Q: What does DFT (PBEsol) give for TiN on 2.75 nm HfO2 and 0.4 nm SiO2, cap plane with 1 Al and 1 Sc, oxygen plane with 3 vacant, contact plane with 4 vacant?
A: The interface separation work (W_sep) is 8.33 J m⁻².